At the PBEsol level, yttrium ruthenium fluoride (Y2RuF2) [#139] shows an a-axis lattice constant of 3.485 Å, a unit-cell edge length c of 13.02 Å, a density ρ of 6.654 g/cm^3, a mean distance to the closest neighbouring atom of 2.485 Å and a shortest interatomic distance d_min of 2.364 Å.
According to r2SCAN, an Au-on-Pt substitution (site 1 of 3) in intermetallic V2RhPt5 [#55] (1 in 20) (remark: doubtful) has an a-axis lattice constant of 5.505 Å, a cell parameter along the b axis of 11.02 Å, a unit-cell edge length c of 3.867 Å, a doped-site bond distance d_avg, averaged over the 12 nearest neighbours of 2.778 Å and a lattice volume change on a per-atom basis of 0.555 %.